Computed values

* amorphous InGaZnO4 of low density (5.53 g/cm³), O atom (neighbours Zn at 1.90 Å (which has 4 O), Ga at 1.95 Å (5 O), Zn at 1.98 Å (4 O), In at 2.32 Å (6 O)), defect-free, quenched sample 1, 1 eV broadening, energy scale calibrated to ZnO's measured peak: LAK with a full core hole on r²SCAN geometries (remark: not checked against measurements; a learned potential made the glass) oxygen K-edge photoabsorption cross section at peak 1 of 3 1.23 Mb, O K-edge absorption cross section at the 2nd of 3 peaks 0.81 Mb, maximum cross-section of the 3rd of 3 peaks in the O K-edge absorption spectrum 0.43 Mb